Relaxed structures from a DFT study of the reaction O-H* + SnMe(NMe2)3 → O-SnMe(NMe2)2* + HNMe2 (first ligand exchange) on hydroxylated α-Al2O3(0001), with 15.3 bridging OH per nm²

They can include metastable forms, forms that only their symmetry keeps from distorting, and reference structures, such as a clean host or a free molecule. Many lattices were held, and may come from another functional. Learned potentials proposed many of the starting structures, and made any amorphous part.

A free molecule (7 C, 21 H, 3 N and 1 Sn atoms), relaxed in r2SCAN+rVV10:
32
pbc="F F F"
Sn -0.576 -0.134 -0.131
C -2.533 -0.561 -0.896
H -2.56 -0.424 -1.977
H -3.256 0.112 -0.433
H -2.796 -1.592 -0.659
C 2.126 -1.411 -0.472
N 0.735 -1.515 -0.863
C 0.578 -2.003 -2.215
H 2.719 -0.764 -1.142
H 2.208 -1.013 0.544
H 2.6 -2.405 -0.482
H -0.481 -2.068 -2.484
H 1.001 -3.015 -2.308
H 1.082 -1.374 -2.97
C 1.136 2.327 -0.004
N -0.166 1.845 -0.421
C -0.637 2.503 -1.621
H 1.471 1.794 0.89
H 1.084 3.399 0.243
H 1.911 2.213 -0.782
H -1.618 2.117 -1.916
H -0.751 3.583 -1.443
H 0.046 2.39 -2.482
C -0.049 -1.589 2.461
N -0.161 -0.282 1.85
C -0.673 0.719 2.761
H 0.315 -2.321 1.734
H 0.665 -1.56 3.298
H -1.007 -1.958 2.869
H -0.763 1.685 2.257
H -1.662 0.457 3.179
H 0.011 0.846 3.613

A slab (49 Al, 7 C, 42 H, 3 N, 84 O and 1 Sn atoms), relaxed in r2SCAN+rVV10 with the first 35 atoms held:
186
Lattice="12.5758 0 0 -6.2879 10.891 0 0 0 27.5" pbc="T T F"
Al 0.001 0 6
Al 8.085 1.556 6
Al 3.594 3.112 6
Al -0.897 4.668 6
Al 7.187 6.224 6
Al 2.696 7.78 6
Al -1.796 9.335 6
O 11.002 0.59 6.137
O 1.299 1.069 6.137
O 3.871 1.453 6.137
O 6.511 2.146 6.137
O 9.383 2.625 6.137
O -0.621 3.009 6.137
O 2.019 3.702 6.137
O 4.892 4.181 6.137
O 7.464 4.565 6.137
O -2.472 5.258 6.137
O 0.401 5.737 6.137
O 2.972 6.121 6.137
O 5.612 6.814 6.137
O -4.091 7.293 6.137
O -1.519 7.677 6.137
O 1.121 8.369 6.137
O 3.994 8.848 6.137
O 6.565 9.233 6.137
O -3.37 9.925 6.137
O -0.498 10.404 6.137
O 2.074 10.789 6.137
Al 5.391 1.038 7.002
Al 0.899 2.594 7.002
Al 8.984 4.149 7.002
Al 4.492 5.705 7.002
Al 0.001 7.261 7.002
Al -4.491 8.817 7.002
Al 3.594 10.373 7.002
Al 2.696 0.52 7.279
Al 10.781 2.075 7.279
Al 6.287 3.63 7.279
Al 1.797 5.186 7.281
Al -2.695 6.741 7.277
Al 5.39 8.299 7.278
Al 0.9 9.854 7.279
O 4.279 0.064 8.282
O 6.787 0.555 8.28
O 9.599 0.931 8.278
O -0.214 1.626 8.279
O 2.298 2.118 8.279
O 5.107 2.485 8.279
O 7.868 3.175 8.278
O 10.379 3.67 8.276
O 0.616 4.048 8.281
O 3.377 4.734 8.281
O 5.887 5.225 8.272
O 8.698 5.598 8.274
O -1.114 6.289 8.277
O 1.397 6.782 8.277
O 4.206 7.155 8.276
O 6.97 7.849 8.274
O -3.094 8.338 8.275
O -0.283 8.71 8.278
O 2.481 9.402 8.277
O 4.995 9.899 8.276
O -4.771 10.27 8.276
Al 0.007 0.007 9.15
Al 7.183 6.221 9.142
Al 2.694 7.777 9.149
Al -1.797 9.329 9.148
Al 8.085 1.552 9.151
Al 3.595 3.111 9.155
Al -0.899 4.668 9.152
Al 5.387 1.031 9.61
Al 0.901 2.605 9.615
Al 8.976 4.145 9.605
Al 4.483 5.703 9.608
Al 0 7.262 9.603
Al -4.489 8.821 9.601
Al 3.598 10.377 9.604
O 5.803 6.701 10.447
O 8.287 7.182 10.446
O 8.365 0.117 10.462
O 11.192 0.483 10.466
O 1.117 0.97 10.465
O 3.872 1.675 10.465
O 6.695 2.023 10.467
O 9.192 2.516 10.462
O -0.623 3.24 10.459
O 2.201 3.597 10.479
O 4.707 4.073 10.46
O 7.455 4.782 10.455
O -2.293 5.141 10.459
O 0.204 5.651 10.479
O 2.97 6.344 10.467
O -1.532 7.887 10.456
O 1.317 8.261 10.458
O 3.823 8.747 10.453
O 6.575 9.467 10.455
O -3.18 9.813 10.461
O -0.679 10.283 10.473
Al 2.706 0.516 11.388
Al 10.779 2.081 11.38
Al 6.286 3.62 11.379
Al 1.786 5.201 11.447
Al -2.73 6.725 11.36
Al 5.416 8.31 11.364
Al 0.914 9.839 11.382
Al -0.014 0.037 11.72
Al 8.059 1.562 11.722
Al 3.566 3.145 11.721
Al -0.913 4.694 11.721
Al 7.142 6.237 11.707
Al 2.738 7.792 11.711
Al -1.806 9.337 11.713
O 4.281 7.311 12.51
O 6.933 0.413 12.597
O 9.605 1.097 12.565
O -0.421 1.56 12.626
O 2.461 1.994 12.614
O 5.11 2.652 12.564
O 7.657 3.086 12.624
O -2.054 3.56 12.597
H 8.417 3.696 12.64
O 0.605 4.275 12.596
O 3.178 4.666 12.624
O 6.038 5.1 12.612
H 3.921 5.293 12.642
O 8.673 5.754 12.55
O -1.408 6.194 12.65
H 0.808 7.246 12.608
O 6.779 7.771 12.611
O -2.974 8.222 12.565
H 7.548 8.369 12.623
O -0.259 8.797 12.552
O 2.3 9.315 12.617
O 5.154 9.785 12.599
H 3.039 9.951 12.631
O -4.764 10.447 12.571
O -2.203 10.852 12.635
H 4.843 0.573 12.654
H 0.32 2.193 12.653
O 1.616 6.715 12.66
H -0.803 6.946 12.681
H 7.292 0.109 13.435
H 2.875 1.713 13.435
H -1.641 3.28 13.419
H 6.48 4.8 13.412
H 4.48 7.475 13.43
H -2.685 7.977 13.446
H 5.553 9.48 13.419
H 9.774 1.368 13.469
H 5.274 2.939 13.464
H 0.713 4.639 13.512
H 8.857 6.013 13.453
H -0.103 8.827 13.527
H -4.614 10.739 13.47
H 3.194 8.244 14.696
H 3.832 6.627 15.144
H -2.005 9.089 15.058
H 1.51 3.047 15.24
N 0.709 4.979 15.246
H -1.389 5.137 15.206
H -0.749 3.488 15.31
H 2.712 4.332 15.297
H -1.83 7.324 15.265
N -0.031 8.419 15.297
H -0.118 10.516 15.33
C 3.252 7.488 15.481
H 1.516 9.84 15.492
C -1.455 8.299 15.595
C 1.734 4.029 15.681
C -0.61 4.521 15.665
C 0.47 9.706 15.785
Sn 1.253 6.886 15.869
H 3.686 7.907 16.389
H -1.691 8.417 16.664
H 1.784 3.905 16.777
H -0.754 4.5 16.757
H 0.397 9.813 16.879
N 1.119 6.879 17.928
H -0.987 6.888 18.003
H 3.189 6.573 18.176
C -0.126 6.614 18.617
C 2.247 6.419 18.71
H -0.244 5.551 18.9
H 2.183 5.346 18.968
H -0.187 7.196 19.551
H 2.313 6.972 19.661

A slab (49 Al, 7 C, 42 H, 3 N, 84 O and 1 Sn atoms), relaxed in r2SCAN+rVV10 with the first 35 atoms held:
186
Lattice="12.5758 0 0 -6.2879 10.891 0 0 0 27.5" pbc="T T F"
Al 0.001 0 6
Al 8.085 1.556 6
Al 3.594 3.112 6
Al -0.897 4.668 6
Al 7.187 6.224 6
Al 2.696 7.78 6
Al -1.796 9.335 6
O 11.002 0.59 6.137
O 1.299 1.069 6.137
O 3.871 1.453 6.137
O 6.511 2.146 6.137
O 9.383 2.625 6.137
O -0.621 3.009 6.137
O 2.019 3.702 6.137
O 4.892 4.181 6.137
O 7.464 4.565 6.137
O -2.472 5.258 6.137
O 0.401 5.737 6.137
O 2.972 6.121 6.137
O 5.612 6.814 6.137
O -4.091 7.293 6.137
O -1.519 7.677 6.137
O 1.121 8.369 6.137
O 3.994 8.848 6.137
O 6.565 9.233 6.137
O -3.37 9.925 6.137
O -0.498 10.404 6.137
O 2.074 10.789 6.137
Al 5.391 1.038 7.002
Al 0.899 2.594 7.002
Al 8.984 4.149 7.002
Al 4.492 5.705 7.002
Al 0.001 7.261 7.002
Al -4.491 8.817 7.002
Al 3.594 10.373 7.002
Al 2.696 0.516 7.274
Al 10.778 2.077 7.279
Al 6.292 3.631 7.278
Al 1.796 5.19 7.279
Al -2.693 6.743 7.278
Al 5.389 8.298 7.283
Al 0.9 9.855 7.282
O 4.279 0.067 8.275
O 6.793 0.561 8.279
O 9.601 0.934 8.28
O -0.217 1.617 8.279
O 2.3 2.102 8.263
O 5.115 2.485 8.272
O 7.875 3.18 8.28
O 10.387 3.673 8.279
O 0.619 4.04 8.274
O 3.374 4.733 8.29
O 5.888 5.225 8.271
O 8.703 5.601 8.277
O -1.115 6.294 8.268
O 1.405 6.794 8.278
O 4.198 7.149 8.297
O 6.966 7.845 8.274
O -3.097 8.342 8.271
O -0.279 8.716 8.282
O 2.474 9.405 8.29
O 4.986 9.891 8.28
O -4.778 10.266 8.274
Al 3.605 3.089 9.132
Al 7.185 6.221 9.143
Al 8.094 1.56 9.156
Al -0.893 4.676 9.157
Al 2.688 7.791 9.184
Al -1.8 9.338 9.152
Al 6.285 10.88 9.152
Al 5.406 1.031 9.608
Al 0.884 2.566 9.583
Al 8.996 4.158 9.611
Al 4.484 5.706 9.61
Al -0.006 7.285 9.6
Al -4.494 8.822 9.603
Al 3.588 10.376 9.62
O 2.223 3.521 10.418
O 4.717 4.068 10.448
O 0.23 5.66 10.415
O 8.288 7.189 10.449
O -1.537 7.908 10.439
O 8.364 0.129 10.472
O 11.189 0.489 10.473
O 1.113 0.955 10.455
O 3.888 1.669 10.458
O 6.71 2.039 10.463
O 9.213 2.533 10.471
O -0.591 3.25 10.466
O 7.468 4.793 10.456
O -2.27 5.151 10.47
O 2.922 6.333 10.513
O 5.796 6.696 10.453
O 1.302 8.24 10.516
O 3.793 8.737 10.471
O 6.559 9.457 10.455
O -3.187 9.822 10.454
O -0.683 10.3 10.463
Al 1.806 5.048 11.246
Al 2.697 0.519 11.371
Al 10.807 2.115 11.391
Al 6.307 3.631 11.373
Al -2.709 6.75 11.359
Al 5.383 8.302 11.369
Al 0.891 9.86 11.417
Al 12.551 0.027 11.721
Al 8.083 1.581 11.728
Al 3.608 3.12 11.708
Al 7.159 6.249 11.709
Al -1.814 9.364 11.723
Al -0.848 4.751 11.753
Al 2.645 7.783 11.813
O 3.193 4.677 12.535
H 3.933 5.306 12.527
O 4.247 7.308 12.506
O -0.284 8.906 12.546
O 4.056 0.001 12.623
O 6.937 0.468 12.601
H 4.828 0.594 12.647
O 9.634 1.142 12.575
O -0.388 1.567 12.626
O 2.444 2.025 12.594
H 0.397 2.143 12.641
O 5.134 2.657 12.566
O 7.678 3.112 12.623
O -1.965 3.597 12.633
H 8.425 3.736 12.64
O 0.701 4.564 12.588
O 6.05 5.11 12.609
O 8.701 5.771 12.554
O -1.347 6.295 12.603
H -0.68 7.006 12.59
O 6.762 7.77 12.615
O -2.985 8.248 12.57
H 7.524 8.377 12.63
O 2.297 9.368 12.633
O 5.144 9.783 12.604
H 3.05 9.984 12.607
O -4.766 10.45 12.554
H 1.13 6.062 12.992
O 1.624 6.923 13.146
H 2.842 1.707 13.409
H -1.518 3.283 13.426
H 6.487 4.805 13.41
H 4.487 7.382 13.427
H -2.63 7.976 13.42
H 5.531 9.469 13.426
H 7.246 0.15 13.453
H 9.777 1.416 13.482
H 5.313 2.921 13.468
H 8.875 6.045 13.455
H -0.045 8.822 13.509
H -4.587 10.672 13.468
H 1.236 4.654 13.997
H 3.65 8.759 14.603
H 3.417 4.447 15.038
N 1.364 4.868 15.059
H -1.511 7.204 15.087
H -1.888 8.947 15.078
H -0.73 4.904 15.229
N 0.151 8.492 15.185
Sn 1.688 7.077 15.326
H 4.446 7.327 15.349
H 2.382 3.064 15.442
C 3.611 8.03 15.413
H 0.015 3.308 15.478
C -1.231 8.174 15.512
H 1.545 10.039 15.507
H -0.16 10.536 15.539
C 2.525 4.141 15.589
C 0.121 4.383 15.677
C 0.542 9.74 15.832
H 3.666 8.538 16.376
H -1.439 8.159 16.592
H 2.641 4.342 16.657
H 0.134 4.547 16.755
H 0.541 9.681 16.933
N 1.591 6.787 17.414
H 3.683 6.596 17.591
H -0.5 6.71 17.618
C 2.776 6.543 18.199
C 0.408 6.637 18.22
H 2.765 5.546 18.681
H 0.373 5.661 18.744
H 2.887 7.279 19.017
H 0.343 7.409 19.009

A slab (49 Al, 7 C, 42 H, 3 N, 84 O and 1 Sn atoms), relaxed in r2SCAN+rVV10 with the first 35 atoms held:
186
Lattice="12.5758 0 0 -6.2879 10.891 0 0 0 27.5" pbc="T T F"
Al 0.001 0 6
Al 8.085 1.556 6
Al 3.594 3.112 6
Al -0.897 4.668 6
Al 7.187 6.224 6
Al 2.696 7.78 6
Al -1.796 9.335 6
O 11.002 0.59 6.137
O 1.299 1.069 6.137
O 3.871 1.453 6.137
O 6.511 2.146 6.137
O 9.383 2.625 6.137
O -0.621 3.009 6.137
O 2.019 3.702 6.137
O 4.892 4.181 6.137
O 7.464 4.565 6.137
O -2.472 5.258 6.137
O 0.401 5.737 6.137
O 2.972 6.121 6.137
O 5.612 6.814 6.137
O -4.091 7.293 6.137
O -1.519 7.677 6.137
O 1.121 8.369 6.137
O 3.994 8.848 6.137
O 6.565 9.233 6.137
O -3.37 9.925 6.137
O -0.498 10.404 6.137
O 2.074 10.789 6.137
Al 5.391 1.038 7.002
Al 0.899 2.594 7.002
Al 8.984 4.149 7.002
Al 4.492 5.705 7.002
Al 0.001 7.261 7.002
Al -4.491 8.817 7.002
Al 3.594 10.373 7.002
Al 2.695 0.519 7.278
Al 10.781 2.075 7.279
Al 6.289 3.631 7.278
Al 1.797 5.186 7.278
Al -2.693 6.742 7.279
Al 5.391 8.299 7.279
Al 0.899 9.854 7.279
O 4.277 0.066 8.279
O 6.788 0.558 8.277
O 9.599 0.931 8.278
O -0.216 1.621 8.278
O 2.296 2.114 8.273
O 5.108 2.488 8.277
O 7.869 3.178 8.279
O 10.38 3.671 8.276
O 0.615 4.043 8.274
O 3.379 4.736 8.275
O 5.89 5.228 8.277
O 8.7 5.6 8.278
O -1.115 6.291 8.277
O 1.399 6.783 8.277
O 4.21 7.155 8.28
O 6.97 7.846 8.281
O -3.093 8.339 8.279
O -0.282 8.711 8.278
O 2.48 9.401 8.28
O 4.992 9.894 8.278
O -4.773 10.266 8.278
Al 8.086 1.554 9.148
Al 3.593 3.11 9.145
Al -0.896 4.667 9.15
Al 0.004 0 9.15
Al 7.189 6.223 9.15
Al 2.696 7.777 9.152
Al -1.795 9.335 9.151
Al 5.385 1.038 9.608
Al 0.898 2.593 9.607
Al 8.982 4.15 9.606
Al 4.488 5.705 9.605
Al -0.003 7.262 9.605
Al -4.491 8.821 9.61
Al 3.592 10.371 9.607
O 2.209 3.597 10.445
O 8.362 0.119 10.462
O 11.186 0.476 10.467
O 1.111 0.963 10.462
O 3.867 1.675 10.456
O 6.698 2.03 10.463
O 9.195 2.519 10.461
O -0.624 3.23 10.453
O 4.705 4.078 10.461
O 7.464 4.789 10.461
O -2.288 5.143 10.468
O 0.208 5.632 10.453
O 2.972 6.342 10.464
O 5.796 6.699 10.471
O 8.298 7.187 10.464
O -1.519 7.901 10.462
O 1.306 8.256 10.465
O 3.807 8.742 10.467
O 6.565 9.456 10.463
O -3.187 9.815 10.471
O -0.683 10.299 10.463
Al 2.696 0.525 11.409
Al 10.782 2.074 11.376
Al 6.289 3.627 11.375
Al 1.785 5.176 11.38
Al -2.691 6.738 11.382
Al 5.392 8.297 11.383
Al 0.9 9.849 11.382
Al 12.556 0.022 11.716
Al 8.065 1.573 11.715
Al 3.565 3.124 11.706
Al -0.91 4.684 11.721
Al 7.166 6.243 11.718
Al 2.673 7.791 11.72
Al -1.819 9.357 11.717
O 5.117 2.651 12.54
O 6.949 0.437 12.616
O 9.608 1.098 12.563
O -0.414 1.549 12.626
O 2.442 2.006 12.582
H 0.344 2.166 12.615
O 7.666 3.095 12.627
O -2.042 3.548 12.603
H 8.426 3.704 12.642
O 0.628 4.223 12.552
O 3.175 4.647 12.629
O 6.055 5.101 12.618
H 3.921 5.273 12.604
O 8.707 5.767 12.568
O -1.32 6.208 12.63
O 1.54 6.663 12.59
H -0.558 6.815 12.639
O 4.216 7.321 12.575
O 6.765 7.764 12.627
O -2.939 8.218 12.609
H 7.52 8.38 12.65
O -0.277 8.879 12.569
O 2.275 9.315 12.629
O 5.149 9.776 12.614
H 3.031 9.93 12.644
O -4.774 10.44 12.58
O -2.217 10.869 12.632
H 4.806 0.616 12.65
H 7.382 0.138 13.421
H -1.613 3.241 13.407
H 6.512 4.778 13.402
H 1.874 6.334 13.428
H -2.521 7.924 13.423
H 5.588 9.482 13.418
H 9.769 1.382 13.464
H 2.76 1.907 13.505
H 5.271 2.884 13.455
H 0.829 4.468 13.478
H 8.865 6.061 13.466
H 4.363 7.648 13.464
H -0.121 9.184 13.464
H -4.617 10.783 13.461
H 4.606 5.423 14.604
H 4.798 0.754 15.088
H -0.11 2.938 15.125
H -1.047 4.442 15.051
H -0.014 6.55 15.201
H 2.542 0.055 15.335
N 3.169 2.05 15.35
N 1.005 4.719 15.322
H 5.258 2.425 15.441
H 1.221 1.237 15.458
C -0.209 3.94 15.556
H 1.698 6.7 15.62
C 4.535 1.638 15.683
C 4.441 5.296 15.673
C 2.24 1.011 15.788
C 0.799 6.093 15.782
Sn 2.807 3.972 16.028
H 5.34 4.891 16.143
H 4.217 6.261 16.134
H -0.477 3.846 16.62
H 4.659 1.395 16.752
H 2.236 0.858 16.88
H 0.535 6.157 16.852
H 0.981 2.523 18.021
N 2.67 3.777 18.072
H 4.231 5.13 18.471
C 1.464 3.252 18.677
H 0.718 4.035 18.911
C 3.316 4.746 18.93
H 2.674 5.612 19.176
H 1.697 2.738 19.624
H 3.604 4.28 19.886

A slab (49 Al, 7 C, 42 H, 3 N, 84 O and 1 Sn atoms), relaxed in r2SCAN+rVV10 with the first 35 atoms held:
186
Lattice="12.5758 0 0 -6.2879 10.891 0 0 0 27.5" pbc="T T F"
Al 0.001 0 6
Al 8.085 1.556 6
Al 3.594 3.112 6
Al -0.897 4.668 6
Al 7.187 6.224 6
Al 2.696 7.78 6
Al -1.796 9.335 6
O 11.002 0.59 6.137
O 1.299 1.069 6.137
O 3.871 1.453 6.137
O 6.511 2.146 6.137
O 9.383 2.625 6.137
O -0.621 3.009 6.137
O 2.019 3.702 6.137
O 4.892 4.181 6.137
O 7.464 4.565 6.137
O -2.472 5.258 6.137
O 0.401 5.737 6.137
O 2.972 6.121 6.137
O 5.612 6.814 6.137
O -4.091 7.293 6.137
O -1.519 7.677 6.137
O 1.121 8.369 6.137
O 3.994 8.848 6.137
O 6.565 9.233 6.137
O -3.37 9.925 6.137
O -0.498 10.404 6.137
O 2.074 10.789 6.137
Al 5.391 1.038 7.002
Al 0.899 2.594 7.002
Al 8.984 4.149 7.002
Al 4.492 5.705 7.002
Al 0.001 7.261 7.002
Al -4.491 8.817 7.002
Al 3.594 10.373 7.002
Al 2.695 0.519 7.279
Al 10.781 2.075 7.279
Al 6.288 3.631 7.279
Al 1.797 5.186 7.278
Al -2.694 6.743 7.279
Al 5.391 8.299 7.28
Al 0.899 9.854 7.279
O 4.276 0.066 8.279
O 6.788 0.558 8.276
O 9.599 0.931 8.278
O -0.216 1.621 8.278
O 2.296 2.114 8.274
O 5.107 2.488 8.277
O 7.868 3.178 8.279
O 10.38 3.671 8.276
O 0.615 4.044 8.274
O 3.379 4.735 8.276
O 5.89 5.227 8.277
O 8.7 5.6 8.278
O -1.116 6.291 8.277
O 1.398 6.783 8.277
O 4.209 7.155 8.28
O 6.97 7.846 8.281
O -3.094 8.339 8.279
O -0.283 8.711 8.279
O 2.48 9.401 8.281
O 4.992 9.894 8.279
O -4.773 10.266 8.278
Al 8.086 1.554 9.148
Al 3.592 3.11 9.146
Al -0.896 4.667 9.148
Al 7.188 6.223 9.149
Al 0.004 0 9.151
Al 2.695 7.776 9.152
Al -1.796 9.335 9.152
Al 5.384 1.038 9.608
Al 0.898 2.593 9.607
Al 8.982 4.15 9.606
Al 4.487 5.705 9.606
Al -0.003 7.262 9.606
Al -4.491 8.821 9.61
Al 3.592 10.37 9.607
O 2.207 3.597 10.447
O 8.361 0.118 10.462
O 11.186 0.475 10.466
O 1.111 0.963 10.464
O 3.865 1.676 10.456
O 6.698 2.03 10.462
O 9.194 2.517 10.459
O -0.624 3.231 10.452
O 4.705 4.078 10.462
O 7.463 4.788 10.46
O -2.289 5.145 10.467
O 0.207 5.632 10.453
O 2.969 6.342 10.464
O 5.797 6.698 10.469
O 8.298 7.187 10.464
O -1.52 7.902 10.462
O 1.306 8.255 10.466
O 3.807 8.741 10.467
O 6.565 9.456 10.464
O -3.187 9.816 10.472
O -0.683 10.3 10.464
Al 2.696 0.526 11.412
Al 10.781 2.074 11.372
Al 6.289 3.627 11.374
Al 1.784 5.176 11.382
Al -2.692 6.739 11.383
Al 5.392 8.297 11.383
Al 0.9 9.849 11.382
Al 12.556 0.021 11.718
Al 8.064 1.572 11.714
Al 3.566 3.126 11.708
Al -0.913 4.684 11.718
Al 7.165 6.243 11.716
Al 2.674 7.791 11.722
Al -1.819 9.357 11.717
O 5.119 2.65 12.535
O 6.951 0.437 12.618
H 4.807 0.617 12.644
O 9.608 1.098 12.562
O -0.415 1.55 12.624
O 2.442 2.009 12.587
H 0.344 2.164 12.61
O 7.667 3.094 12.625
O -2.047 3.548 12.595
H 8.43 3.701 12.639
O 0.623 4.225 12.553
O 3.172 4.648 12.63
O 6.06 5.099 12.623
H 3.914 5.279 12.612
O 8.705 5.769 12.57
O -1.321 6.208 12.628
O 1.541 6.664 12.595
H -0.559 6.816 12.636
O 4.219 7.315 12.565
O 6.764 7.764 12.626
O -2.94 8.22 12.608
O -0.277 8.88 12.569
O 2.276 9.315 12.629
O 5.145 9.776 12.611
H 3.034 9.927 12.645
O -4.774 10.441 12.582
O -2.216 10.871 12.632
H 7.517 8.381 12.651
H 7.392 0.132 13.416
H -1.622 3.24 13.4
H 6.533 4.766 13.393
H 1.876 6.342 13.436
H -2.526 7.93 13.426
H 5.568 9.481 13.423
H 9.768 1.381 13.463
H 2.757 1.922 13.511
H 5.28 2.868 13.452
H 0.807 4.472 13.481
H 8.852 6.066 13.469
H 4.388 7.588 13.468
H -0.121 9.18 13.465
H -4.615 10.779 13.465
H 4.698 5.312 14.61
H 4.886 0.908 14.995
H -0.078 2.859 14.987
H -1.108 4.302 15.026
H -0.206 6.442 15.143
H 2.621 0.102 15.388
N 3.203 2.115 15.361
H 5.273 2.581 15.437
N 0.912 4.683 15.366
H 1.281 1.257 15.539
C -0.249 3.809 15.503
C 4.592 1.746 15.641
C 4.317 5.423 15.624
H 1.455 6.703 15.691
C 2.314 1.059 15.837
C 0.586 6.044 15.792
H 3.911 6.429 15.751
Sn 2.752 4.034 16.027
H 5.114 5.284 16.356
H -0.536 3.598 16.545
H 4.751 1.445 16.69
H 0.24 6.104 16.837
H 2.339 0.922 16.932
N 2.626 3.996 18.084
H 4.692 3.641 18.271
H 0.549 4.232 18.262
H 1.129 2.657 18.846
C 3.752 3.417 18.787
C 1.378 3.732 18.766
H 3.687 2.319 18.899
H 3.829 3.837 19.802
H 1.419 4.125 19.794

A slab (49 Al, 7 C, 42 H, 3 N, 84 O and 1 Sn atoms), relaxed in r2SCAN+rVV10 with the first 35 atoms held:
186
Lattice="12.5758 0 0 -6.2879 10.891 0 0 0 27.5" pbc="T T F"
Al 0.001 0 6
Al 8.085 1.556 6
Al 3.594 3.112 6
Al -0.897 4.668 6
Al 7.187 6.224 6
Al 2.696 7.78 6
Al -1.796 9.335 6
O 11.002 0.59 6.137
O 1.299 1.069 6.137
O 3.871 1.453 6.137
O 6.511 2.146 6.137
O 9.383 2.625 6.137
O -0.621 3.009 6.137
O 2.019 3.702 6.137
O 4.892 4.181 6.137
O 7.464 4.565 6.137
O -2.472 5.258 6.137
O 0.401 5.737 6.137
O 2.972 6.121 6.137
O 5.612 6.814 6.137
O -4.091 7.293 6.137
O -1.519 7.677 6.137
O 1.121 8.369 6.137
O 3.994 8.848 6.137
O 6.565 9.233 6.137
O -3.37 9.925 6.137
O -0.498 10.404 6.137
O 2.074 10.789 6.137
Al 5.391 1.038 7.002
Al 0.899 2.594 7.002
Al 8.984 4.149 7.002
Al 4.492 5.705 7.002
Al 0.001 7.261 7.002
Al -4.491 8.817 7.002
Al 3.594 10.373 7.002
Al 2.695 0.519 7.278
Al 10.78 2.074 7.279
Al 6.289 3.631 7.278
Al 1.798 5.188 7.279
Al -2.694 6.743 7.278
Al 5.389 8.298 7.28
Al 0.9 9.854 7.279
O 4.275 0.067 8.279
O 6.788 0.56 8.277
O 9.6 0.932 8.277
O -0.215 1.622 8.28
O 2.296 2.114 8.277
O 5.108 2.488 8.278
O 7.87 3.178 8.279
O 10.381 3.671 8.277
O 0.616 4.042 8.276
O 3.378 4.733 8.277
O 5.89 5.226 8.276
O 8.7 5.6 8.277
O -1.116 6.291 8.278
O 1.396 6.783 8.276
O 4.208 7.155 8.279
O 6.971 7.846 8.279
O -3.093 8.339 8.277
O -0.283 8.712 8.276
O 2.48 9.402 8.28
O 4.991 9.893 8.278
O -4.774 10.267 8.279
Al 8.089 1.554 9.148
Al 3.593 3.112 9.147
Al -0.895 4.668 9.147
Al 7.186 6.222 9.147
Al -1.794 9.334 9.146
Al 2.694 7.778 9.159
Al 6.288 10.889 9.152
Al 5.389 1.04 9.605
Al 0.896 2.594 9.607
Al 8.982 4.15 9.605
Al 4.486 5.71 9.609
Al 0.001 7.261 9.607
Al -4.497 8.819 9.608
Al 3.592 10.367 9.61
O 8.362 0.123 10.462
O 11.187 0.478 10.464
O 1.112 0.965 10.466
O 3.87 1.678 10.46
O 6.697 2.034 10.464
O 9.197 2.521 10.463
O -0.624 3.231 10.46
O 2.205 3.587 10.465
O 4.706 4.076 10.46
O 7.466 4.79 10.459
O -2.289 5.144 10.467
O 0.207 5.625 10.453
O 2.961 6.339 10.454
O 5.801 6.7 10.462
O 8.302 7.188 10.461
O -1.518 7.902 10.461
O 1.305 8.262 10.46
O 3.801 8.737 10.468
O 6.561 9.456 10.464
O -3.187 9.813 10.465
O -0.685 10.302 10.46
Al 2.695 0.52 11.38
Al 10.781 2.071 11.381
Al 6.291 3.633 11.374
Al 1.795 5.189 11.39
Al -2.691 6.741 11.379
Al 5.379 8.291 11.401
Al 0.903 9.849 11.377
Al 12.553 0.015 11.72
Al 8.063 1.577 11.715
Al 3.575 3.133 11.711
Al -0.916 4.684 11.712
Al 7.167 6.248 11.71
Al 2.674 7.783 11.74
Al -1.819 9.358 11.71
O 6.947 0.442 12.613
H 4.827 0.602 12.636
O 9.604 1.107 12.566
O -0.421 1.541 12.626
O 2.462 1.998 12.619
H 0.332 2.158 12.644
O 5.119 2.655 12.558
O 7.664 3.101 12.625
O -2.036 3.555 12.613
H 8.423 3.71 12.642
O 0.624 4.203 12.561
O 3.174 4.651 12.62
O 6.053 5.11 12.61
H 3.906 5.295 12.625
O 8.709 5.771 12.567
O -1.309 6.213 12.622
O 1.52 6.663 12.564
H -0.543 6.818 12.608
O 4.22 7.324 12.554
O 6.773 7.773 12.618
O -2.935 8.22 12.609
H 7.52 8.398 12.63
O -0.282 8.897 12.572
O 2.269 9.318 12.633
O 5.124 9.786 12.588
H 3.042 9.912 12.642
O -4.766 10.437 12.567
O -2.217 10.879 12.623
H 7.386 0.143 13.415
H 2.898 1.68 13.415
H -1.607 3.251 13.419
H 6.503 4.789 13.398
H -2.506 7.927 13.418
H 5.438 9.476 13.441
H 9.767 1.391 13.466
H 5.297 2.912 13.463
H 0.81 4.501 13.452
H 8.87 6.061 13.465
H 1.653 6.476 13.514
H 4.399 7.307 13.512
H -0.148 9.253 13.451
H -4.61 10.715 13.47
H 3.4 3.737 14.768
H 6.682 7.024 14.842
H -0.464 5.472 14.926
H -0.069 7.784 15.018
H 1.569 8.424 15.158
H 6.024 5.488 15.424
N 1.385 6.343 15.42
H 5.489 9.049 15.374
N 4.681 7.118 15.462
H 0.735 4.339 15.598
C 6.032 6.568 15.599
C 0.869 7.699 15.583
H 3.727 8.999 15.55
C 0.336 5.357 15.673
C 3.61 3.854 15.835
C 4.659 8.521 15.865
H 4.648 3.604 16.056
Sn 3.212 5.916 16.261
H 2.956 3.214 16.429
H 6.471 6.744 16.596
H 0.657 7.968 16.63
H -0.131 5.455 16.668
H 4.782 8.675 16.949
N 3.07 6.545 18.214
H 1.002 6.218 18.37
H 5.143 6.816 18.427
C 1.906 6.145 18.979
C 4.277 6.503 19.017
H 1.967 5.115 19.377
H 4.496 5.505 19.438
H 1.774 6.814 19.842
H 4.191 7.198 19.866
